compound & symmetry & functional & remark & result \\
\hline
Ta2WC2Si & I4mm & PBEsol & without LO-TO splitting & highest zone-center phonon frequency 684 cm⁻¹ \\
ordered CdS0.25Se0.5Te0.25 & #160 & SevenNet-l3i5 (machine-learned potential) & - & volume 24.1 Å³ per atom \\